TaVH in Cm by PW91 -> density of states within about 0.2 eV of the Fermi level 0.618 states/eV per atom, mean Fermi velocity 4.498 10⁵ m/s
ordered W₀.₅Mo₀.₅Te₂ in P3m1 by r2SCAN+rVV10 -> computed band gap 0.82 eV
Si₆Ge₃CSn₂ in Cm by DFT (PBE) -> density of states within about 0.4 eV of the Fermi level 0.132 states/eV per atom
ReSTe in P-6m2 by PBE+D3(BJ) -> lattice constant a 3.308 Å, lattice constant c 12.75 Å, density 9.509 g/cm³, mean distance to the nearest neighbour 2.556 Å
ordered Ta₀.₅Nb₀.₅N in Imm2, [001] axis strained uniaxially by +1% by DFT (PBE) -> volume 11.0 Å³/atom
RuCo in Cmmm by DFT (PBE) -> density 10.26 g/cm³, mean distance to the nearest neighbour 2.548 Å, lattice constant a 2.732 Å, lattice constant b 4.408 Å, lattice constant c 4.301 Å, mean distance from the Co site to its 14 nearest neighbours 2.739 Å
HfTaW₂Mo₂ in Imm2 by DFT (PBEsol) -> volume 17.3 Å³/atom
BaSrHfSnO6 in P42/mmc, -3% biaxial strain in the (001) plane by DFT (PBEsol) -> mean electron mass 0.37 m_e
Pt₂AgZn in Pmmm by DFT (PBEsol) (remark: without LO-TO splitting) -> top optical phonon 202 cm-1
Sc₂In in P6₃/mmc by MACE-MPA-0 (machine-learned potential) -> volume 23.3 Å³/atom
CaBe₂N₂ in P-3m1 by DFT (PBEsol) -> mean electron mass 0.61 m_e
Re2Se3S, sheet, +0.75% biaxial strain in its plane by DFT (PBE) (remark: doubtful) -> ionization energy 5.31 eV
MoZrTaS₆, 2D sheet, lattice parameters set to MoZrTaSe₆ values by DFT (PBE) -> mean distance to the nearest neighbour 2.489 Å, height between the outermost atoms 2.933 Å, mean distance from the S site to its 3 nearest neighbours 2.514 Å
fcc Pm by MACE-MPA-0 (machine-learned potential) -> bulk modulus 33 GPa; vs measured: Pm (P63/mmc): bulk modulus 38 GPa (298 K)
ThIr₂Si₂ in P4/nmm, -1.5% biaxial strain parallel to (001) by r2SCAN meta-GGA -> lowest optical phonon at the zone centre (negative if imaginary) 81.38 cm⁻¹
Th2N2Se in I4/mmm, on the lattice of Th2N2Te by r2SCAN meta-GGA -> computed band gap 2.36 eV
NbOI₂, 2D sheet by DFT (PBEsol) (remark: doubtful) -> lattice constant a 3.891 Å, mean distance to the nearest neighbour 2.312 Å
CoBr₂, 2D sheet by DFT-LDA (remark: doubtful: the k-mesh, or the interpolation on it, may be too coarse) -> mean in-plane Young's modulus of the sheet 43.70 N/m
CoPdNiSi₆ in Imm2 by optB88-vdW -> volume 14.5 Å³/atom
HfZr₂S₆, 2D sheet, +3% in-plane uniaxial strain perpendicular to the shortest lattice vector by SevenNet-0 (machine-learned potential) -> energy relative to the unstrained cell 6.241 meV/atom, uniaxial stress, positive in tension 1.692 N/m
ordered Ge₀.₅Si₀.₅O₂ in F-43m by r2SCAN meta-GGA -> volume 19.0 Å³/atom
MgZn₂Te₃ in Cm, [100] axis strained uniaxially by +3% by PBEsol0 -> computed smallest direct gap 2.657 eV
LaScO3 in P3m1 by DFT (PBEsol) -> hole mass (harmonic mean over directions) 2.012 m_e
MgCd₂Te₃ in P3m1, [11-20] axis strained uniaxially by +2.4% by MACE-MPA-0 (machine-learned potential) -> energy relative to the unstrained cell 2.050 meV/atom, uniaxial stress, positive in tension 0.758 GPa